Calculated properties

r2SCAN+U gives the Mn1 O6 Sr2 Zr1 (100) surface (Fm-3m, No. 225) (MnZrO4 termination above O and, on the other side, O termination above 2 Sr) a γ_avg of 1.29 J m-2 and an average tensile surface stress (τ11 + τ22)/2 of 2.0 N/m.

r²SCAN predicts that the Fe2 Si2 U1 (101) surface (I4/mmm, No. 139) (Fe termination above Si and, on the other side, U termination above Fe) has a γ_avg of 1.97 J m-2 and an average tensile surface stress (τ11 + τ22)/2 of -0.6 N/m.

r²SCAN predicts that the (100) surface of Mg3Ta2Al18 (Fd-3m) (ending in Mg (out of MgAl4) over 4 Al and, on the other side, ending in 2 Al over 4 Al (out of MgAl4) and 2 Al) has a γ_avg of 1.30 J m-2 and an average tensile surface stress (τ11 + τ22)/2 of 1.7 N/m.

r²SCAN predicts that the Al1 Ir2 Ni2 Ti2 Zn1 (001) surface (P-4m2, No. 115) (NiIr termination above TiAl and, on the other side, TiZn termination above NiIr) has a γ_avg of 2.39 J m-2 and an average tensile surface stress (τ11 + τ22)/2 of 2.4 N/m.

r²SCAN predicts that the (001) surface of K2HgCl4·H2O (Pbam) (ending in K2Cl2 over 2 H and, on the other side, ending in 2 H over 2 Cl) has a γ_avg of 0.19 J m-2 and an average tensile surface stress (τ11 + τ22)/2 of 0.1 N/m.

r2SCAN+rVV10 predicts that the (20-1) surface of Cu2CdGeTeSe3 (Cm) (ending in Se over 2 Cu and, on the other side, ending in Ge over CdSe2) has a γ_avg of 0.58 J m-2 and an average tensile surface stress (τ11 + τ22)/2 of 1.0 N/m.

r²SCAN predicts that the (011) surface of SrAgZn (Imm2) (ending in SrAg over Zn and, on the other side, ending in Sr over Zn) has a γ_avg of 0.54 J m-2 and an average tensile surface stress (τ11 + τ22)/2 of 0.5 N/m.

r²SCAN predicts that the Mg3 Ru2 (111) surface (P4_132, No. 213) (3 Mg termination above 3 Mg and 3 Ru and, on the other side, 3 Mg termination above 3 Ru) has a γ_avg of 1.60 J m-2 and an average tensile surface stress (τ11 + τ22)/2 of 1.5 N/m.

r²SCAN predicts that the NiAs-type CuSn (0001) surface (Cu termination above Sn and, on the other side, Sn termination above Cu) has a γ_avg of 1.17 J m-2 and an average tensile surface stress (τ11 + τ22)/2 of 1.0 N/m.

r²SCAN predicts that the Ag1 In4 Mg5 (001) surface (P4/mmm, No. 123) (Mg termination above In, Mg and Ag and, on the other side, In termination above Mg, In, Mg, In, Mg and Ag) has a γ_avg of 0.78 J m-2 and an average tensile surface stress (τ11 + τ22)/2 of 0.6 N/m.

r²SCAN predicts that the (100) surface of La2Pd3AuSn4 (P-4m2) (ending in LaPd2Sn2 over LaPdAuSn2 and, on the other side, ending in LaPdAuSn2 over LaPd2Sn2) has a γ_avg of 1.02 J m-2 and an average tensile surface stress (τ11 + τ22)/2 of 2.0 N/m.

r2SCAN+rVV10 predicts that the (101) surface of Sr2Sb (I4/mmm) (ending in Sr over Sr and Sb and, on the other side, ending in Sr over Sb) has a γ_avg of 0.61 J m-2 and an average tensile surface stress (τ11 + τ22)/2 of 0.5 N/m.